Q: What does HSE give for Zn-site Au in TaNi$_{6}$Zn [P$\bar{6}$m2] (sublattice concentration 1/6)?
A: The substitutional energy is 1.29 eV.

Task: estimate the HSE result for SnGe$_{4}$S$_{3}$Te$_{2}$ [R3m].
Answer: calculated E$_{g}$^dir 0.452 eV